GaAl5As6 [Pmm2, No. 25], antimony replacing arsenic (SbAs) (site 2 of 4), site fraction 1/12 by HSE06@PBE → calculated widest band gap in the vicinity of the Fermi level 1.795 eV, calculated gap between the highest occupied and lowest unoccupied levels 1.795 eV